AlGa₂P₂As (space group I4/mmm, no. 139); PET-OMAD-S (machine-learned potential); stiffness matrix element C11 127.7 GPa; stiffness matrix element C12 95.95 GPa; stiffness matrix element C13 39.74 GPa; stiffness matrix element C33 191.5 GPa; stiffness matrix element C44 -27.47 GPa
B₇Bi₃As₂Sb₂ (space group R3m, no. 160); r2SCAN meta-GGA; hole conductivity effective mass (directional harmonic mean) 0.176 m_e
Sr2CoH5 (space group I4mm); DFT (PBEsol) (remark: doubtful); conduction-band effective mass 0.93 m_e
intermetallic IrPtNi₂Al₄ (space group I4mm, no. 107); DFT (PBEsol); formation energy per atom -0.8 eV per atom
SnGeC4 (space group Cm); DFT (PBEsol); average volume per atom 12 Å³/atom
La₄PSbAs₂ (space group Cmmm, no. 65), (001)-plane biaxial strain: -2.25%, cell clamped out of plane; r2SCAN meta-GGA; density of states within about 0.2 eV of the Fermi energy 0.066 states/eV per atom; elastic strain energy 16.44 meV/atom; average of the two in-plane principal stresses (tension taken as positive) -3.991 GPa
Al₂Ga₃P₃As₂ (space group R3m, no. 160); PET-OMAD-S (machine-learned potential); B0 74 GPa
intermetallic Nb₄ReMo (space group Cmmm, no. 65), under 6 GPa pressure; DFT-LDA; calculated electronic band gap 0.0 eV
NbSi₃C₂Ge₂ (space group P4̄m2, no. 115); OFR2; calculated electronic band gap 0.0 eV
alpha-CF4 (space group C2/c), at 8 GPa; HSE06+BSE; lowest direct exciton binding energy 3.425 eV; photon energy of the first optically allowed exciton resonance 10.41 eV; refractive index at 589 nm including excitonic effects 1.427
intermetallic AuIn₂ (space group I4/mcm, no. 140); DFT (PBEsol); density of states within about 0.2 eV of the Fermi energy 0.384 states/eV per atom
tungsten cobalt silicide (WCo₃Si₅) (space group I4̄m2, no. 119), (001)-plane biaxial strain: +1.6%, cell clamped out of plane; HSE06 hybrid DFT; calculated electronic band gap 0.0 eV
NbPbSrNaO₆ (space group F4̄3m, no. 216); r2SCAN meta-GGA; formation energy per atom -2.3 eV per atom
hafnium tin sulfide (HfSn₃S₈) (space group P3m1, no. 156); rev-vdW-DF2; conduction-band effective mass 0.48 m_e
intermetallic Ta₃VCo₂ (space group Fmm2, no. 42), uniaxially strained by +1% along [001]; r2SCAN meta-GGA; average volume per atom 15 Å³/atom
strontium molybdenum fluoride (SrMoF₆) (space group R3̄m, no. 166); r2SCAN meta-GGA; formation energy per atom -3.3 eV per atom
intermetallic W₄Ru₂CoCu (space group Amm2, no. 38), uniaxially strained by +2% along [001]; r2SCAN meta-GGA; unit-cell parameter a 2.732 angstrom; length of lattice vector b 5.363 angstrom; cell parameter along the c axis 15.54 angstrom; density ρ 15.46 g/cm³; mean nearest-neighbour distance 2.668 angstrom; smallest first-neighbour distance of ruthenium 2.681 angstrom
In₆Cr₆P₂N (space group C2/m, no. 12); PET-OMat-S (machine-learned potential); average volume per atom 17 Å³/atom
C₃H₉ClSi (space group P2₁/m, no. 11); HSE06+D3; calculated min. direct gap 7.242 eV
tantalum iron antimonide (TaFeSb) (space group P6₃mc, no. 186); SCAN+rVV10; average volume per atom 17 Å³/atom
intermetallic Mn₅Fe₂Pd₇ (space group P4/mmm, no. 123), lattice parameters set to Mn₅Fe₂Ni₇ values; r2SCAN meta-GGA; net magnetization 2.1 μ_B/atom
barium aluminum niobium oxide (Ba₂AlNbO₆) (space group Fm3̄m, no. 225); vdW-DF2 (remark: doubtful); hole conductivity effective mass (directional harmonic mean) 1.318 m_e
intermetallic Zr₈Ru₃Zn (space group P4/mmm, no. 123); DFT (PBEsol); density of states within about 0.4 eV of the Fermi energy 0.860 states/eV per atom; Voigt–Reuss–Hill shear modulus 59.30 GPa; E_Hill 155.4 GPa; stiffness matrix element C11 244.4 GPa; stiffness matrix element C12 91.37 GPa; stiffness matrix element C13 99.35 GPa
Ni4Cu3 (space group I4/mmm), +0.75% biaxial strain in the (001) plane; HSE06 hybrid DFT; calculated electronic band gap 0.0 eV